- hexagonal Hf₃N₄Zr (P6̄m2, No. 187), V_Zr×, 32-atom supercell, elemental reference states: r2SCAN formation enthalpy 3.86 eV
- Zr4Co7Ge6 (Im-3m), Cd substituting for Zr, 1 in 8: PET-OMat-S (machine-learned potential) substitutional energy 2.72 eV
- hexagonal ClSbSe (P6₃mc, No. 186), Br_Se, 1/18 substitution: r2SCAN+D3(BJ) cell parameter a 4.034 angstrom, c 12.15 angstrom, ⟨d⟩ from the doped site to its 3 NNs 3.030 angstrom, volume change per atom 1.717 %
- rhombohedral BeCd₃S₂Te₂(112̄0) (R3m, No. 160), film thickness 8.4 Å: PBEsol surface energy σ 0.28 J m-2
- KNaCdPbS4 (C2): r2SCAN calculated band gap 1.73 eV
- monoclinic CCrMoSi₂Y₂(0 1 0) (Cm, No. 8), film thickness 9.3 Å: vdW-DF2 electronic density of states near the Fermi level (within about 0.2 eV) 0.565 states/eV per atom
- monoclinic Ni₂Pd₃ (C2/c, No. 15): r2SCAN V/N 13.5 A^3/atom
- trigonal Mo₂N₆TaW₃ (P3m1, No. 156), V_N× (site 3 of 6), 48-atom supercell, elemental reference states: r2SCAN formation enthalpy 1.30 eV
- monoclinic MgMoO₄ (magnesium molybdate) (C2/c, No. 15), ultrathin sheet, 1 layer thick: r2SCAN+D3(BJ) cleaving energy 0.42 J m-2
- YSi3 (I4/mmm), Ti substituting for Y (17-fold site), 1 in 8: r2SCAN+SOC electronic density of states near the Fermi level (within about 0.4 eV) 0.384 states/eV per atom
- ScNi2Pt3 (Cmmm): vdW-DF-cx (remark: doubtful: it includes the strain energy of another functional's geometry) formation energy -0.48 eV/atom
- tetragonal Fe₂Se₂Tl (I4/mmm, No. 139), Co_Fe, 1/10 substitution: WC (remark: doubtful: the cells may differ in a second way, such as a distortion that only some of them made, so their differences needn't come from the stated change) electronic density of states near the Fermi level (within about 0.4 eV) 0.642 states/eV per atom, spin polarization ratio near the Fermi energy -30.56 %
- Ga2AlAsSe3 (Cm), (010) surface, 5.8 Å film: r2SCAN+D3(BJ)-ATM (remark: doubtful: the cell's symmetry or starting geometry may have kept it from a lower structure) E_vac − E_VBM 5.16 eV
- SrNiCuSi (P-6m2): PET-OMat-S (machine-learned potential) VRH shear modulus G 32.28 GPa, Hill-averaged Young's modulus 84.01 GPa, C11 168.9 GPa, C12 60.79 GPa, C13 26.64 GPa, C33 100.6 GPa
- cubic F₆Fr₂RbSc (Fm3̄m, No. 225), Zr_Sc, 1/4 substitution: OFR2 (remark: doubtful: the moment doesn't fit the electron count, so bands are partly filled on this k-mesh) net μ_spin per cell 0.865 μB, highest spin magnetic moment among all atomic sites 0.545 μB
- orthorhombic Ag₂HgLa₄Sn (Pmmm, No. 47): PBEsol electronic density of states near the Fermi level (within about 0.4 eV) 0.952 states/eV per atom
- Fe2O3 (R-3c), Ni substituting for Fe, 1 in 16: PBEsol (remark: doubtful) electronic density of states near the Fermi level (within about 0.4 eV) 0.729 states/eV per atom, spin polarization ratio near the Fermi energy -76.91 %, net μ_spin per cell 14 μB, highest spin magnetic moment among all atomic sites 0.982 μB
- Rb2HfF6 (P-3m1), (11-20) surface, 9.1 Å film: HSE06 E_vac − E_VBM 9.72 eV
- orthorhombic Cs₂F₈MgTl₂Zn (Amm2, No. 38): HSE06 V/N 18.5 A^3/atom
- Cu₅Rh, (010) thin film, thickness ≈ 7 Å, Ag substituted for the outermost Cu: HSE12s WF 4.38 eV
- monoclinic Br₄I₂K₂Ti(0 0 1) (C2/m, No. 12), film thickness 6.2 Å: HSE06 surface energy σ 0.04 J m-2
- orthorhombic Au₂S₄SnSr(1 0 0) (I222, No. 23), film thickness 12.9 Å: r2SCAN calculated band gap 1.84 eV
- orthorhombic ZrGe (zirconium monogermanide) (Cmcm, No. 63): HISS electronic density of states near the Fermi level (within about 0.4 eV) 0.299 states/eV per atom
- Al8N4As3P (Cm): HLE17 electronic density of states near the Fermi level (within about 0.4 eV) 0.024 states/eV per atom
- monoclinic As₄Ca₃Zn₂(0 1 0) (C2/m, No. 12), film thickness 4.1 Å: r2SCAN+SOC electron affinity χ 2.85 eV
- tetragonal In₃S₄ (I4₁/amd, No. 141), Ge_In (6-fold site), 1/12 substitution: PBEsol electronic density of states near the Fermi level (within about 0.4 eV) 0.271 states/eV per atom
- monoclinic Ag₄LaZn₈ (C2/m, No. 12), V_Zn× (site 4 of 4), 26-atom supercell, elemental reference states: r2SCAN formation enthalpy 0.51 eV
- monoclinic Ag₃AuSn₂Te₈Ti₂ (C2, No. 5): PBEsol V/N 32.2 A^3/atom
- CsPbInCl6 (P312), Al substituting for Pb, 1 in 6: SevenNet-l3i5 (machine-learned potential) substitutional energy -1.28 eV
- hexagonal LaMg₃(0001) (P6₃/mmc, No. 194), film thickness 7.9 Å: r2SCAN surface energy σ 0.77 J m-2
- tetragonal Au₂PtZn (P4mm, No. 99), Cu_Zn, 1/8 substitution: HSE06 electronic density of states near the Fermi level (within about 0.4 eV) 0.233 states/eV per atom
- monoclinic F₂ORe (C2/m, No. 12): PBEsol electronic density of states near the Fermi level (within about 0.2 eV) 0.206 states/eV per atom